Simulation summary

Task: estimate the r²SCAN result for ZnPdPt2O6 [Cmmm].
Answer: density 9.80 g/cm³, energy above competing phases -34 meV/atom and cohesive energy 4.26 eV/atom